DFT results

BaAg2Al2 (space group P4/nmm) was studied in DFT-PBEsol, where its bulk modulus equals 58 GPa.
Al at the Ga position (AlGa) in YCu3Ga2 (space group P6/mmm) (on 1 of 12 sublattice sites) was studied in DFT-PBEsol, where its substitution energy equals -0.06 eV.
Within mBEEF, Sb substituting for Se (site 2 of 3) in Hf2Se3Te (space group Pm) (1 in 12) is found to have a theoretical gap between filled and empty levels of 0.000 eV.
PtNiSi (space group P4/nmm) was studied in DFT (r2SCAN), where its lattice constant a equals 3.554 Å, its lattice constant c equals 6.002 Å, its density equals 12.35 g/cm³, its mean distance to the nearest neighbour equals 2.321 Å and its shortest distance between two atoms equals 2.302 Å.